DFT results

SG4 run on LiHg2TlS4 (I-42m) finished: bulk modulus = 44 GPa